[DFT-r2SCAN] KSc2F7 (Cmmm, no. 65): volume per atom = 14.0 Å³ per atom